DFT results

| Formula | Symmetry | System | Theory | Result | experiment |
|---|---|---|---|---|---|
| rhombohedral ReAg2Cl6 | R-3, no. 148 | - | rev-vdW-DF2 | calculated band gap 0.5 eV | - |
| monoclinic indium oxide | C2/m, no. 12 | (100) face, 19.3 Å slab | PBE | ionization potential 6.5 eV | In2O3 (Ia-3): ionisation energy = 8.15 eV |
| FeB-type HfSi | Pnma | (100) surface, 10.2 Å film | PBEsol | work function 2.8 eV | - |
| rhombohedral silver | R-3m, no. 166 | (0001) face, 14.0 Å slab | PBEsol | mean distance to the nearest neighbour 2.852 Å; distance between the film's outermost nuclei 11.62 Å; shortest distance between two atoms 2.850 Å | - |